Calculated properties

orthorhombic Y2ZrO5 in Pnma, orthorhombic by derived from r2SCAN and from diffusion Monte Carlo on cohesion (with LDA's fixed nodes) → E_coh/V (DMC) 0.635 eV/Å³
AlBO3 in C2/c by derived from r2SCAN and from diffusion Monte Carlo on cohesion (with LDA's fixed nodes) → E_coh/V (DMC) 0.877 eV/Å³